{"compound": "a-InGaZnO4 (cooling rate 3 K/ps)", "system": "O atom (bonded to 2 Ga and 2 Zn; 2.75 Å from the defect) at an O vacancy holding two H (charge 0; as two H on metals; the missing O was bonded to 2 In, 1 Ga and 1 Zn; nearest metals Ga at 1.7 Å, Zn at 2.0 Å, In at 2.2 Å, In at 2.6 Å and Zn at 3.3 Å)", "method": "r2SCAN", "remark": "not checked against measurements; a learned potential made the glass; with the core hole its sign may differ", "O 1s BE shift (initial state only) vs. mean O BE of the defect-free film [eV]": 0.39, "defect-induced initial-state shift in the O 1s binding energy of the same atom [eV]": -0.03}